Simulation summary

DFT (PBEsol) predicts that Hf2Sc2N3 [C2/m] has a density of states within about 0.2 eV of the Fermi level of 0.295 states/eV per atom, a shear modulus (Hill average) of 133.1 GPa, a Young's modulus (Hill average) of 324.1 GPa, a Poisson's ratio (Hill average) of 0.217, a longitudinal speed of sound in a polycrystal of 6.420 km/s and a transverse speed of sound in a polycrystal of 3.859 km/s.
DFT (PBEsol) predicts that V3Ti [Cmcm] has a density of states within about 0.2 eV of the Fermi level of 1.693 states/eV per atom.
OFR2 gives CoIrSrSi2 [I-4m2] a density of states within about 0.2 eV of the Fermi level of 0.322 states/eV per atom.
DFT-LDA gives NiZrGe [P6_3mc] a density of states within about 0.2 eV of the Fermi level of 0.267 states/eV per atom.
r²SCAN+D3(BJ)+SOC predicts that the (100) surface of BaAg2BSe4 [I-42m] (17.0 Å film) has a density of states within about 0.2 eV of the Fermi level of 0.377 states/eV per atom.
DFT (PBEsol) predicts that Sc3As2S(10-10) [P-3m1] (thickness t = 6.5 Å) has a density of states within about 0.2 eV of the Fermi level of 0.957 states/eV per atom.
r2SCAN meta-GGA gives In5N2P2Sb(100) [I-4m2] (thickness t = 7.8 Å) a density of states within about 0.2 eV of the Fermi level of 0.109 states/eV per atom.
vdW-DF-cx gives a (010) film of SrLa5Ag6 (about 8 Å thick ({110} on the underlying cubic axes), with Cu for the outermost Ag) a density of states within about 0.2 eV of the Fermi level of 1.038 states/eV per atom.